Simulation summary

Zn(NH2)F (I4mm) was studied in DFT (r2SCAN), where its electronic permittivity equals 2.35, its lowest optical vibration at Γ equals 44 cm⁻¹, its highest vibration at Γ, with the longitudinal shift equals 3548 cm⁻¹ and its mean frequency of the polar vibrations equals 64 cm⁻¹.

triclinic manganese vanadium oxide MnV₅O₁₂ (P1, #1) was studied in HSE06, on the structure from r2SCAN+U, where its electronic permittivity equals 7.93.

Within r2SCANh, tetragonal zinc tantalate (ZnTa₂O₆) (P4₂/nmc, #137) is found to have an electronic permittivity of 4.91, a lowest optical vibration at Γ of -49 cm⁻¹ and a highest vibration at Γ, with the longitudinal shift of 939 cm⁻¹.

Within r2SCAN+U, tetragonal calcium chromate(VI) (CaCrO₄) (I4₁/amd, #141) is found to have an electronic permittivity of 3.41, a lowest optical vibration of 59 cm⁻¹, a highest vibration at Γ, with the longitudinal shift of 1025 cm⁻¹ and a polar coupling factor 1/ε∞ − 1/ε0 of 0.168.

Within DFT (r2SCAN), rhombohedral copper gallium aluminum oxide Cu₅Ga₂Al₃O₁₀ (R-3m, #166) is found to have an electronic permittivity of 5.34, a lowest optical vibration at Γ of 29 cm⁻¹, a highest vibration at Γ, with the longitudinal shift of 858 cm⁻¹ and a mean frequency of the polar vibrations of 470 cm⁻¹.

triclinic Ti₃O₄(TeO₃)₂ (P-1, #2) was studied in hybrid DFT (HSE06), where its electronic permittivity equals 5.19, its lowest optical vibration at Γ equals 47 cm⁻¹ and its highest vibration at Γ, with the longitudinal shift equals 904 cm⁻¹.

monoclinic NaCaMgAlS₄ (Pc, #7) was studied in DFT (r2SCAN), where its electronic permittivity equals 3.71, its lowest optical vibration at Γ equals 74 cm⁻¹, its highest vibration at Γ, with the longitudinal shift equals 495 cm⁻¹ and its mean frequency of the polar vibrations equals 208 cm⁻¹.

Within DFT (r2SCAN), LiBiS2 (Pnma) is found to have an electronic permittivity of 6.70, a lowest optical vibration at Γ of 15 cm⁻¹, a highest vibration at Γ, with the longitudinal shift of 426 cm⁻¹ and a mean frequency of the polar vibrations of 108 cm⁻¹.